scalar-relativistic LDA predicts that an isolated neutral Co–Te atom pair (lowest-energy electronic solution found, head-on encounter, energy as E$_{CM}$) (remark: not checked against measurements) has a classical turning point at 1 eV of 1.718 Å, a classical turning point at 3 eV of 1.662 Å, a classical turning point at 10 eV of 1.529 Å, a classical turning point at 30 eV of 1.338 Å, a classical turning point at 100 eV of 1.089 Å and a classical turning point at 300 eV of 0.859 Å.
r2SCAN+rVV10 predicts that a free-standing (001) film of 6 cation layers cut from polar orthorhombic (Pca21) ZrO2 (polar axis c, 1×2 cell, with 3 × (OH⁻ added on the positive face and H⁺ added on the negative face) per 53 Å² cell) (remark: not checked against measurements; includes the effect of the field from its faces' net charge; rough, as the bare film leaves this phase) has a ΔE per surface charge pair added by H$_{2}$O uptake, vs. the bare slab (negative if favorable) of -2.079 eV.
r2SCAN on HSE06 geometries gives Mn on Si's site in diamond cubic Si (Fd-3m) (charge +1, spin 1, about Td symmetry, nucleus: Mn with 4 Si at 2.48 to 2.49 Å, part of the defect and with the most spin) (remark: not checked against measurements; may be spin-contaminated) a ⁵⁵Mn NQCC (eQV_zz/h) of 0.00 MHz.
HSE06 on r2SCAN+rVV10 geometries predicts that La/Ta co-doped tetragonal ZrO$_{2}$ (P42/nmc) with 6.25% La and 6.25% Ta on the cation sites (stress-free, Zr$_{28}$La$_{2}$Ta$_{2}$O$_{64}$ SQS supercell, one configuration) (remark: not checked against measurements) has a calculated E$_{g}$ (counting any defect levels) of 5.5 eV.
rev-vdW-DF2//r2SCAN+rVV10 gives the reaction HCl(g) → HCl(surface, split or whole) on hydroxylated (010) face of beta-Ga$_{2}$O$_{3}$, bearing 5.8 terminal and 5.8 bridging OH per square nanometer, onto which 2.9 HCl per square nanometer have been adsorbed (lateral cell area of 1.37 nm²) (remark: not checked against measurements) a mean energy change of the reaction on going from zero to this coverage of -1.26 eV and a mean reaction energy between 1.5 nm⁻² and this coverage of -1.12 eV.
transition-state theory on rev-vdW-DF2//r2SCAN+rVV10 gives the reaction O-H* + WF6 → O-WF5* + HF at a full inhibitor layer of bis(dimethylamino)dimethylsilane (bound by SiMe2(NMe2)2 + H* → SiC4H12N* + C2H7N; 1.8 per nm²) on amorphous Al2O3 with 7.2 OH per nm² (1.11 nm² cell, gas at 10 Pa) (remark: not checked against measurements; from a constrained structure, not a true saddle; one patch of a glass that a learned potential made; the slab has a lower form; the top may be a constrained point on the way into the layer; with estimated vibrations) a log10 of the site-normalized net reaction rate in s⁻¹ at 250 °C, with competing channels neglected of -3.7, a log10 of the site-normalized net reaction rate in s⁻¹ at 400 °C, with competing channels neglected of -2.8 and a log10 of the site-normalized net reaction rate in s⁻¹ at 550 °C, with competing channels neglected of -2.2.
r2SCAN+rVV10//PBE0-D3(BJ) gives the gas-phase reaction Ir(acac)3 → Ir(acac)2(CH3) + CH3C(O)CHCO (acac: acetylacetonate) (remark: the same calculation in ωB97M-V missed its lab check on main-group barriers; a bond opens before this saddle, over an unknown barrier) an enthalpy barrier at 298 K for one step of 350.3 kJ mol⁻¹.
ωB97M-V without VV10//ωB97X-D3(BJ) predicts that gaseous WSCl4 (name: tetrachlorosulfidotungsten) has a μ of 1.30 D.
harmonic transition-state theory on r2SCAN+rVV10//rev-vdW-DF2 predicts that the elementary step SiCl$_{2}$F$_{2}$* → SiClF$_{2}$* + Cl* on the Si-terminated (011) surface of PtSi (axes b < a < c) (remark: the same calculation in rev-vdW-DF2 missed its lab check on barriers) has a log10 of the forward rate constant in s⁻¹ at 200 °C of 7.1, a log10 of the forward rate constant in s⁻¹ at 300 °C of 8.0, a log10 of the forward rate constant in s⁻¹ at 400 °C of 8.6, a log10 of the backward rate constant in site⁻¹ s⁻¹ at 300 °C and unit coverages of -5.4 and a log10 of the probability of reaction per surface impingement from the gas at 300 °C of -5.1.
r2SCAN meta-GGA gives an O atom (bonded to 2 In and 1 Ga; to 3 In and 1 Ga without the defect; 2.26 Å from the defect) at an O vacancy (charge 0; the missing O was bonded to 3 In and 1 Ga; nearest metals Ga at 1.5 Å, In at 1.8 Å, In at 2.4 Å, In at 3.3 Å and Ga at 3.3 Å) in indium gallium oxide (amorphous, 3 In per 1 Ga) (remark: such values missed their lab check; a learned potential made the glass) a C_Q (e²qQ/h) of ¹⁷O of 4.74 MHz and an EFG asymmetry parameter η of 0.49.
PBEsol on r2SCAN geometries gives the intrinsic stacking fault (ISF) on (111) in gallium arsenide (F-43m) a fault energy per unit area of 48.9 mJ/m².
RPBE ΔSCF on r2SCAN+rVV10 geometries predicts that an O atom (bonded to C, and to Rh of the surface) of intact adsorbed acetic acid on pristine Rh(111) (adsorption density 1.01 nm⁻²) has an O 1s core-electron binding energy (CEBE) from E$_{F}$ on a scale anchored to one measured line of 532.05 eV.